First-principles data

* SrPtO3 [P63mc]: DFT-PBEsol ΔEf -1.56 eV per atom
* Cs5AgBr4 [I4/mmm]: DFT-PBEsol ΔEf -1.47 eV per atom
* ScAuPtZn [F-43m, no. 216]: DFT (r2SCAN) ΔEf -0.81 eV per atom
* Zn2CdO3 [Immm]: AM05 (remark: doubtful: it includes the strain energy of another functional's geometry) ΔEf -1.11 eV per atom